Computed values

| formula | system | method | remark | result |
|---|---|---|---|---|
| amorphous In-Ga-Zn oxide (In:Ga:Zn = 1:4:1) | Zn atom (bonded to 4 O at 1.91 to 2.08 Å), defect-free, quenched sample 7 | HSE06 on r²SCAN geometries | such values missed their lab check; a learned potential made the glass | C_Q (e²qQ/h) of ⁶⁷Zn 49.5 MHz |
| amorphous indium zinc oxide with an atomic In:Zn ratio of 1:3 | Zn atom (bonded to 4 O at 1.93 to 2.02 Å), sample 5, generated by quenching, no defect introduced | r2SCAN | such values missed their lab check; a learned potential made the glass | C_Q (e²qQ/h) of ⁶⁷Zn 29.3 MHz; asymmetry parameter η of the electric field gradient tensor 0.19 |
| amorphous In-Ga-Zn oxide (In:Ga:Zn = 1:1:2) | Zn atom (neighbours O at 1.87, 1.87 and 1.92 Å; nearest metal Zn at 2.83 Å; 2.45 Å from the defect) at an O vacancy (charge +2; the missing O was bonded to 2 In, 1 Ga and 1 Zn; nearest metals In at 2.3 Å, Zn at 2.5 Å, Ga at 2.8 Å, In at 2.8 Å and Ga at 3.0 Å) | LAK on r²SCAN geometries | such values missed their lab check; a learned potential made the glass | C_Q (e²qQ/h) of ⁶⁷Zn 60.2 MHz; asymmetry parameter η of the electric field gradient tensor 0.09 |
| amorphous indium zinc oxide with an atomic In:Zn ratio of 1:5 | Zn atom (bonded to 4 O; 2.78 Å from the defect) at interstitial H (charge -1; as H on metal; nearest metals Zn at 1.7 Å, In at 1.9 Å, Zn at 2.7 Å, Zn at 2.8 Å and Zn at 3.0 Å) | HSE06 on r²SCAN geometries | such values missed their lab check; a learned potential made the glass; usually not the lowest form at this charge; includes a lasting rearrangement of the glass | C_Q (e²qQ/h) of ⁶⁷Zn -19.9 MHz |
| a-InGaZnO (In:Ga:Zn = 1:1:4) | Zn atom (bonded to 4 O; to 5 O without the defect; 2.44 Å from the defect) at an O vacancy with one H 3.6 Å away (charge -1; as H on metal; the missing O was bonded to 2 In and 2 Zn; the metals nearest to the vacant site are In at 1.8 Å, In at 2.1 Å, Zn at 2.3 Å, Zn at 2.4 Å and In at 3.5 Å) | HSE06 on r²SCAN geometries | such values missed their lab check; a learned potential made the glass; it may ionize in a larger cell; metals trap two of the electrons, and in HSE06 such forms are almost never as stable as charge +1 | C_Q (e²qQ/h) of ⁶⁷Zn 37.6 MHz |
| amorphous In-Ga-Zn oxide (In:Ga:Zn = 5:1:6) | Zn atom (bonded to 4 O; 3.82 Å from the defect) at interstitial H (charge -1; as H on metal; nearest metals Zn at 1.7 Å, In at 1.9 Å, Zn at 2.2 Å, Zn at 3.3 Å and In at 3.5 Å) | r2SCAN | such values missed their lab check; a learned potential made the glass; usually not the lowest form at this charge | C_Q (e²qQ/h) of ⁶⁷Zn 21.3 MHz; asymmetry parameter η of the electric field gradient tensor 0.24 |
| a-InGaZnO (In:Ga:Zn = 2:1:3) | Zn atom (bonded to 4 O; to 5 O without the defect; 2.35 Å from the defect) at an O vacancy holding one H (charge -1; as H on metal; the missing O was bonded to 3 In and 1 Zn; nearest metals In at 2.0 Å, In at 2.1 Å, Zn at 2.4 Å, Zn at 3.2 Å and Zn at 3.2 Å) | r2SCAN | such values missed their lab check; a learned potential made the glass; it may ionize in a larger cell; metals trap two of the electrons, and in HSE06 such forms are almost never as stable as charge +1; includes a lasting rearrangement of the glass | C_Q (e²qQ/h) of ⁶⁷Zn 18.3 MHz; asymmetry parameter η of the electric field gradient tensor 0.89 |
| amorphous In-Ga-Zn oxide (In:Ga:Zn = 3:2:1) | Zn atom (bonded to 4 O; 2.87 Å from the defect) at an O vacancy (charge +2; the missing O was bonded to 2 In and 1 Ga; nearest metals Ga at 2.3 Å, In at 2.5 Å, In at 2.6 Å, Zn at 2.9 Å and In at 3.1 Å) | LAK on r²SCAN geometries | such values missed their lab check; a learned potential made the glass; the sign means little, as η is near 1 | C_Q (e²qQ/h) of ⁶⁷Zn -9.4 MHz |
| amorphous indium zinc oxide with an atomic In:Zn ratio of 1:2 | Zn atom (bonded to 4 O; 3.38 Å from the defect) at interstitial H (charge -1; as a hydroxyl; nearest metals Zn at 2.5 Å, Zn at 2.7 Å, In at 2.8 Å, Zn at 2.8 Å and In at 3.1 Å) | r2SCAN | such values missed their lab check; a learned potential made the glass; it may ionize in a larger cell; metals trap two of the electrons, and in HSE06 such forms are almost never as stable as charge +1; includes a lasting rearrangement of the glass | C_Q (e²qQ/h) of ⁶⁷Zn 27.8 MHz; asymmetry parameter η of the electric field gradient tensor 0.53 |
| amorphous Ga-Zn oxide (Ga:Zn = 2:1) | Zn atom (bonded to 4 O; 3.63 Å from the defect) at an O vacancy with one H 3.5 Å away (charge -1; as H on metal; the missing O was bonded to 2 Ga and 1 Zn; the metals nearest to the vacant site are Ga at 1.3 Å, Ga at 1.8 Å, Zn at 2.1 Å, Ga at 3.2 Å and Ga at 3.5 Å) | r2SCAN | such values missed their lab check; a learned potential made the glass; metals trap two of the electrons; the sign means little, as η is near 1 | C_Q (e²qQ/h) of ⁶⁷Zn -20.6 MHz; asymmetry parameter η of the electric field gradient tensor 0.94 |
| amorphous InGaZnO4 (cooled at 3 K/ps) | Zn atom (bonded to 4 O; 2.15 Å from the defect) at an O vacancy (charge +2; the missing O was bonded to 2 In and 2 Zn; nearest metals Zn at 2.1 Å, In at 2.2 Å, In at 2.3 Å, Zn at 2.5 Å and Ga at 2.7 Å) | LAK on r²SCAN geometries | such values missed their lab check; a learned potential made the glass; includes a lasting rearrangement of the glass | C_Q (e²qQ/h) of ⁶⁷Zn 20.0 MHz |
| a-InGaZnO (In:Ga:Zn = 1:3:6) | Zn atom (bonded to 5 O at 1.99 to 2.40 Å), sample 8, generated by quenching, no defect introduced | HSE06 on r²SCAN geometries | such values missed their lab check; a learned potential made the glass | C_Q (e²qQ/h) of ⁶⁷Zn 9.8 MHz |